First-principles data

Task: estimate the LAK on r2SCAN geometries result for an O atom (neighbours In at 2.07 Å (which has 5 O), In at 2.21 Å (5 O), In at 2.26 Å (6 O), In at 2.28 Å (6 O); 2.63 Å from the defect) at interstitial H (charge -1; as H on metal; nearest metals In at 1.8 Å, In at 1.9 Å, Zn at 2.9 Å, In at 3.0 Å and In at 3.2 Å) in amorphous In-Zn oxide (In:Zn = 2:1) (remark: such values missed their lab check; a learned potential made the glass; usually not the lowest form at this charge).
Answer: ¹⁷O quadrupole coupling constant (C_Q) 3.32 MHz and asymmetry parameter of the nuclear quadrupole interaction 0.57

Q: What does HSE06 on r2SCAN geometries give for an O atom (bonded to 2 Ga and 1 Zn; 3.05 Å from the defect) at an O vacancy holding one H (charge +1; as H on metal; the missing O was bonded to 2 Ga and 2 Zn; nearest metals Zn at 1.9 Å, Ga at 1.9 Å, Zn at 2.4 Å, Ga at 2.4 Å and Zn at 3.4 Å) in amorphous Ga-Zn oxide (Ga:Zn = 2:1) (remark: such values missed their lab check; a learned potential made the glass)?
A: The ¹⁷O quadrupole coupling constant (C_Q) is 5.48 MHz.

Q: What does r2SCAN meta-GGA give for an O atom (bonded to 3 Ga; 2.81 Å from the defect) at an O vacancy holding two H (charge 0; as two H on metals; the missing O was bonded to 1 Ga and 3 Zn; nearest metals Zn at 1.7 Å, Zn at 2.0 Å, Ga at 2.3 Å, Zn at 2.9 Å and Ga at 3.2 Å) in amorphous In-Ga-Zn oxide (In:Ga:Zn = 1:3:2) (remark: such values missed their lab check; a learned potential made the glass; the sign means little, as η is near 1)?
A: The ¹⁷O quadrupole coupling constant (C_Q) is -3.65 MHz and the asymmetry parameter of the nuclear quadrupole interaction is 0.97.

Task: estimate the LAK on r2SCAN geometries result for an O atom (bonded to 4 Zn; 2.76 Å from the defect) at interstitial H (charge -1; as H on metal; nearest metals Zn at 1.7 Å, Zn at 1.7 Å, Zn at 2.9 Å, Zn at 3.1 Å and Zn at 3.2 Å) in amorphous oxide of In and Zn in the atomic ratio 1:5 (remark: such values missed their lab check; a learned potential made the glass; usually not the lowest form at this charge).
Answer: ¹⁷O quadrupole coupling constant (C_Q) 2.18 MHz

Task: estimate the LAK on r2SCAN geometries result for an O atom (bonded to 2 Ga and 2 Zn; to 2 Ga and 1 Zn without the defect; 2.54 Å from the defect) at interstitial H (charge -1; as H on metal; nearest metals Ga at 1.5 Å, Ga at 2.5 Å, Ga at 2.7 Å, In at 2.9 Å and In at 3.2 Å) in amorphous mixed oxide of indium, gallium and zinc in the atomic proportions 2:3:1 (remark: such values missed their lab check; a learned potential made the glass; usually not the lowest form at this charge).
Answer: ¹⁷O quadrupole coupling constant (C_Q) -4.38 MHz

Task: estimate the r2SCAN meta-GGA result for an O atom (bonded to 1 In, 1 Ga and 1 Zn; 2.65 Å from the defect) at an O vacancy holding one H (charge +1; as H on metal; the missing O was bonded to 2 In, 1 Ga and 1 Zn; nearest metals Ga at 1.6 Å, Zn at 2.1 Å, In at 2.4 Å, In at 2.5 Å and Ga at 3.2 Å) in amorphous In-Ga-Zn oxide (In:Ga:Zn = 4:1:1) (remark: such values missed their lab check; a learned potential made the glass).
Answer: ¹⁷O quadrupole coupling constant (C_Q) 5.89 MHz and asymmetry parameter of the nuclear quadrupole interaction 0.44

Q: What does r2SCAN meta-GGA give for an O atom (bonded to 2 In and 2 Ga; 3.84 Å from the defect) at interstitial H (charge -1; as H on metal; nearest metals Ga at 1.7 Å, In at 2.0 Å, Ga at 2.6 Å, In at 3.6 Å and Ga at 3.7 Å) in amorphous oxide of In and Ga in the atomic ratio 3:1 (remark: such values missed their lab check; a learned potential made the glass; usually not the lowest form at this charge)?
A: The ¹⁷O quadrupole coupling constant (C_Q) is -3.12 MHz and the asymmetry parameter of the nuclear quadrupole interaction is 0.57.

Task: estimate the LAK on r2SCAN geometries result for an O atom (bonded to 2 In and 2 Zn at 1.93 to 2.22 Å) in amorphous mixed oxide of indium, gallium and zinc in the atomic proportions 2:1:3 (non-defective cell, melt-quench realization 3) (remark: such values missed their lab check; a learned potential made the glass).
Answer: ¹⁷O quadrupole coupling constant (C_Q) 1.73 MHz

Q: What does HSE06 on r2SCAN geometries give for an O atom (bonded to 3 Ga; 2.23 Å from the defect) at interstitial H (charge -1; as H on metal; nearest metals Ga at 1.7 Å, Ga at 1.8 Å, Ga at 2.6 Å, Ga at 2.9 Å and Ga at 3.2 Å) in am-Ga$_{2}$O$_{3}$ (remark: such values missed their lab check; a learned potential made the glass; usually not the lowest form at this charge)?
A: The ¹⁷O quadrupole coupling constant (C_Q) is 5.25 MHz.

Q: What does LAK on r2SCAN geometries give for an O atom (bonded to 1 In, 1 Ga and 1 Zn at 1.82 to 2.15 Å) in a-InGaZnO$_{4}$ (cooling rate 3 K/ps) (non-defective cell, melt-quench realization 6) (remark: such values missed their lab check; a learned potential made the glass)?
A: The ¹⁷O quadrupole coupling constant (C_Q) is 3.22 MHz.

Task: estimate the HSE06 on r2SCAN geometries result for an O atom (bonded to 2 Ga and 1 Zn; 3.29 Å from the defect) at interstitial H (charge +1; as a hydroxyl; nearest metals Ga at 2.4 Å, Zn at 2.6 Å, Zn at 2.6 Å, Ga at 2.8 Å and Zn at 3.1 Å) in amorphous In-Ga-Zn oxide (In:Ga:Zn = 1:3:6) (remark: such values missed their lab check; a learned potential made the glass).
Answer: ¹⁷O quadrupole coupling constant (C_Q) 6.35 MHz

Q: What does r2SCAN with semicore states give for an O atom (bonded to 2 In, 1 Ga and 1 Zn at 1.82 to 2.33 Å) in amorphous mixed oxide of indium, gallium and zinc in the atomic proportions 3:2:1 (non-defective cell, melt-quench realization 6) (remark: such values missed their lab check; a learned potential made the glass; the sign means little, as η is near 1)?
A: The ¹⁷O quadrupole coupling constant (C_Q) is 2.30 MHz.

Task: estimate the r2SCAN meta-GGA result for an O atom (bonded to 2 Ga and 2 Zn; 3.90 Å from the defect) at an O vacancy holding two H (charge +2; as one H on metal and a hydroxyl; the missing O was bonded to 2 Ga and 1 Zn; nearest metals Ga at 1.9 Å, Ga at 1.9 Å, Ga at 2.9 Å, Zn at 3.0 Å and Zn at 3.3 Å) in amorphous oxide of Ga and Zn in the atomic ratio 1:2 (remark: such values missed their lab check; a learned potential made the glass).
Answer: ¹⁷O quadrupole coupling constant (C_Q) 3.65 MHz and asymmetry parameter of the nuclear quadrupole interaction 0.45

Q: What does HSE06 on r2SCAN geometries give for an O atom (bonded to 2 In and 2 Ga; 3.75 Å from the defect) at interstitial H (charge +1; as a hydroxyl; nearest metals Ga at 2.4 Å, Ga at 2.5 Å, In at 3.0 Å, Ga at 3.2 Å and Ga at 3.3 Å) in amorphous oxide of In and Ga in the atomic ratio 1:2 (remark: such values missed their lab check; a learned potential made the glass; includes a lasting rearrangement of the glass)?
A: The ¹⁷O quadrupole coupling constant (C_Q) is -2.21 MHz.

Q: What does LAK on r2SCAN geometries give for an O atom (bonded to 1 In, 1 Ga and 1 Zn; 3.18 Å from the defect) at an O vacancy (charge 0; the missing O was bonded to 1 In, 1 Ga and 1 Zn; nearest metals Ga at 1.5 Å, In at 1.6 Å, Zn at 2.2 Å, Ga at 3.3 Å and Ga at 3.6 Å) in amorphous In-Ga-Zn oxide (In:Ga:Zn = 1:4:1) (remark: such values missed their lab check; a learned potential made the glass)?
A: The ¹⁷O quadrupole coupling constant (C_Q) is 5.52 MHz.

Task: estimate the HSE06 on r2SCAN geometries result for an O atom (bonded to 1 In and 2 Ga; 3.02 Å from the defect) at an O vacancy holding one H (charge -1; as H on metal; the missing O was bonded to 2 Ga and 1 Zn; nearest metals Ga at 1.4 Å, Ga at 2.1 Å, Zn at 2.6 Å, Ga at 2.9 Å and Ga at 3.1 Å) in amorphous mixed oxide of indium, gallium and zinc in the atomic proportions 1:2:1 (remark: such values missed their lab check; a learned potential made the glass; it may ionize in a larger cell; metals trap two of the electrons, and in HSE06 such forms are almost never as stable as charge +1).
Answer: ¹⁷O quadrupole coupling constant (C_Q) 4.12 MHz